Calculated properties

Q: What does DFT (r2SCAN) give for an H atom (neighbours Ga at 1.67 Å (which has 4 O), In at 2.05 Å (5 O); nearest O at 2.52 and 2.63 Å) at an O vacancy holding one H (charge +1; as H on metal; the missing O was bonded to 1 In, 1 Ga and 1 Zn; nearest metals Ga at 1.7 Å, In at 2.0 Å, Zn at 3.2 Å, Ga at 3.2 Å and In at 3.7 Å) in amorphous In-Ga-Zn oxide (In:Ga:Zn = 3:2:1) (remark: such values missed their lab check, which had only other elements; a learned potential made the glass; includes a lasting rearrangement of the glass)?
A: The electric quadrupole coupling constant C_Q of the ²H nucleus is 0.054 MHz and the quadrupolar asymmetry parameter ηQ is 0.41.

Q: What does DFT (r2SCAN) give for an H atom (neighbours In at 1.82 Å (which has 3 O); nearest O at 2.70 and 2.77 Å) at an O vacancy with one H 2.5 Å away (charge -1; as H on metal; the missing O was bonded to 4 In; the metals nearest to the vacant site are In at 1.9 Å, In at 2.0 Å, In at 2.5 Å, In at 2.7 Å and Ga at 3.6 Å) in amorphous InGaZnO4 of low density (5.53 g/cm³) (remark: such values missed their lab check, which had only other elements; a learned potential made the glass; metals trap two of the electrons, and in HSE06 such forms are almost never as stable as charge +1; includes a lasting rearrangement of the glass)?
A: The electric quadrupole coupling constant C_Q of the ²H nucleus is 0.045 MHz and the quadrupolar asymmetry parameter ηQ is 0.07.